Compound	Symmetry	Case	Functional	Remark	Calculated Eg [eV]	experiment
chalcopyrite AgAlS2	-	-	GLLB-SC	-	3.8	band gap = 3.13 eV (chalcopyrite)
Co	Fm-3m, cubic	spin-parallel state	GW (G0W0 from PBEsol)	-	0.0	Co (A1, Fm-3m): band gap = 0 eV (metallic, no gap)
ZrS3	P21/m	+2.25% shear strain between [001] and [010]	DD-RSH-CAM	-	2.2	unstrained ZrS3 (ZrSe3 type, P21/m): optical gap = 2.08 eV (single crystal, indirect exciton gap, E perpendicular to b, optical absorption)
SmYCo	Immm, orthorhombic	-1% biaxial strain parallel to (100)	PBEsol	doubtful	0.0	-
HfGeO4	C2/m, monoclinic	-	HSE06	-	5.4	-
Ba2RuFeO6	Fm-3m, cubic	+1.5% uniaxial strain parallel to [111]	PBEsol+DMFT	-	0.9	-
TiRhCoTl	I-4m2, tetragonal	lattice parameters set to TiRhCoCd values	EV93	-	0.0	-
SrYMg4Pt2	Amm2	-2% uniaxial strain along [100]	BEEF-vdW	-	0.0	-
C2H2BClF3N	P-1, triclinic	-	r2SCAN+D3(BJ)	-	5.1	-
Hf2Pt2S6TeSe	P1, triclinic	-	EV93	-	0.5	-
PdNb2Se6	-	sheet, on the lattice of PdNb2S6	r2SCAN+rVV10	-	0.0	-
MgPb2I6	C2/m, monoclinic	-	HSE06	-	3.3	-